compound & symmetry & system & method & remark & result \\
\hline
InGa₃N₄ & P4̄m2 & +1.2% (001) biaxial strain & SevenNet-l3i5 (machine-learned potential) & - & energy relative to the unstrained structure 2.196 meV per atom; mean in-plane stress σ_∥ (positive = tensile) 2.251 GPa \\
SnCdTe₂ & R3̄m & +2.25% [0001]/[112̄0] shear strain & PET-OMat-S (machine-learned potential) & - & energy relative to the unstrained structure 0.804 meV per atom; shearing stress 0.376 GPa \\
TiPt₂S₂Se₄ & - & sheet, ε = +2% along the shortest lattice translation, zero transverse strain & SevenNet-0+D3(BJ) (machine-learned potential) & - & energy relative to the unstrained structure 1.677 meV per atom; σ_2D (uniaxial, tensile positive) 0.791 N/m \\
Co2SiO4 & Fd-3m & -2% uniaxial strain along [001] & rigid-ion Morse (force field) & - & energy relative to the unstrained structure 2.578 meV per atom; uniaxial stress (+ tensile, − compressive) -4.324 GPa \\
MgGa2GeN4 & I-4 & -1.5% biaxial strain in the (110) plane & PET-MAD-S 1.6 (machine-learned potential) & - & energy relative to the unstrained structure 6.462 meV per atom; mean in-plane stress σ_∥ (positive = tensile) -6.120 GPa \\
MnBi₂Se₂Te₂ & R3m & -1% (0001) biaxial strain & MACE-MPA-0+D3(BJ) (machine-learned potential) & - & energy relative to the unstrained structure 1.159 meV per atom; mean in-plane stress σ_∥ (positive = tensile) -0.661 GPa \\
W₆Ag & Fmmm & (100) in-plane biaxial strain of +1.6%, no out-of-plane cell relaxation & GFN1-xTB (tight binding) & - & energy relative to the unstrained structure 11.93 meV per atom; mean in-plane stress σ_∥ (positive = tensile) 6.371 GPa \\
HfZr₃C₄ & C2/m & +1.5% (010) biaxial strain & GGA-PBE & - & energy relative to the unstrained structure 8.681 meV per atom; mean in-plane stress σ_∥ (positive = tensile) 7.114 GPa \\
WMoO₆ & Pc & +1.2% [001]/[010] shear strain & SevenNet-0 (machine-learned potential) & - & energy relative to the unstrained structure 0.171 meV per atom; shearing stress 0.361 GPa \\
Hg₂Zn₂SeTe₃ & Pm & +2% (001) biaxial strain & PET-OMAD-S (machine-learned potential) & - & energy relative to the unstrained structure 5.916 meV per atom; mean in-plane stress σ_∥ (positive = tensile) 1.567 GPa \\
CrTi₃ZrN₅ & I4mm & (001) in-plane biaxial strain of -2.4%, no out-of-plane cell relaxation & PET-OMat-S (machine-learned potential) & - & energy relative to the unstrained structure 24.04 meV per atom; mean in-plane stress σ_∥ (positive = tensile) -16.91 GPa \\
Hf₃VO₈ & C2/m & [010] axis strained by +3%, remaining dimensions unchanged & CHGNet 0.3.0 (machine-learned potential) & - & energy relative to the unstrained structure 12.19 meV per atom; uniaxial stress (+ tensile, − compressive) 10.41 GPa \\
tetragonal barium titanate & - & +1.6% (100) biaxial strain & HSEsol & doubtful: it includes the strain energy of another functional's geometry & energy relative to the unstrained structure 5.075 meV per atom \\
MoSTe & R3m & +3.6% (0001) biaxial strain & rev-vdW-DF2 & - & energy relative to the unstrained structure 32.28 meV per atom; mean in-plane stress σ_∥ (positive = tensile) 6.291 GPa \\
SiC7 & P-43m & +2.4% biaxial strain in the (001) plane & PET-OMat-S (machine-learned potential) & - & energy relative to the unstrained structure 18.11 meV per atom; mean in-plane stress σ_∥ (positive = tensile) 16.98 GPa \\
K₄ZnP₂ & R3̄m & +3% (0001) biaxial strain & PET-OMat-S (machine-learned potential) & - & energy relative to the unstrained structure 6.670 meV per atom; mean in-plane stress σ_∥ (positive = tensile) 0.956 GPa \\